Computed values

Compound	Symmetry	Functional	Remark	Mixing energy relative to Mg3Sb2P4 and Mg3As2P4 in the P-43m structure [meV atom⁻¹]
cubic Mg3SbAsP4	P-43m	WC	doubtful: the cell and its end members may not have kept one structure	-36.81